Calculated properties

Q: What does r2SCAN give for Pt1 Sr1 (P63/mmc)?
A: The interband ε2 (0.5 eV) is 37, the interband ε2 (0.75 eV) is 9.7, the interband ε2 (1 eV) is 6.6, the interband ε2 (1.25 eV) is 5.6, the interband ε2 (1.5 eV) is 6.1 and the interband ε2 (2 eV) is 4.5.

Q: What does r2SCAN give for Al4 Co3 Pt1 (P4/mmm)?
A: The interband ε2 (3 eV) is 10 and the interband ε2 (5 eV) is 8.7.

Q: What does r2SCAN give for In1 Pt2 Zn1 (P4/mmm)?
A: The interband ε2 (3 eV) is 13 and the interband ε2 (5 eV) is 7.2.

Task: estimate the r2SCAN result for Pt3Au2 (R-3m).
Answer: interband ε2 (3 eV) 10 and interband ε2 (5 eV) 5.0